DFT results

GGA-PBEsol run on clean Si(001)-2×1, band of the antisymmetric Ge-H stretch of GeH3 bonded to Ge (2 modes per cell) at the reacting site after the step GeH4(g) → GeH3* + H* (at neighbouring atoms of two dimers in one row (bare Ge and bare Ge)), 2.4 nm² cell (remark: not checked against measurements; the product may have lower forms) finished: infrared intensity (per cell, field normal to the surface) = 4.0 km/mol
r²SCAN+rVV10 run on NH₂-functionalized (101) face of α-cristobalite SiO₂ (4.9 groups/nm²), band of the skeletal bend at N bonded to two C and Hf (mixed with the skeletal bend at Hf bonded to five N; the higher in wavenumber of 2 such; 2 modes per cell) at the reacting site after the step N-H* + Hf(NEtMe)4 → N-Hf(NEtMe)3* + HNEtMe, 1.6 nm² cell (remark: not checked against measurements; one of several forms of this termination; the product may have lower forms) finished: infrared intensity (per cell, field normal to the surface) = 14 km/mol